Calculated properties

tetragonal hafnium germanate (I4₁/amd) by PBE -> formation energy -2.5 eV per atom